cubic HfFe$_{5}$ (F$\bar{4}$3m)
functional: LDA
remark: without LO-TO splitting
highest phonon wavenumber at q = 0 (without LO–TO splitting): 425 cm⁻¹

tetragonal NbPd$_{2}$Al (P4/mmm)
functional: PET-OMat-S (machine-learned potential)
remark: without LO-TO splitting
highest phonon wavenumber at q = 0 (without LO–TO splitting): 295 cm⁻¹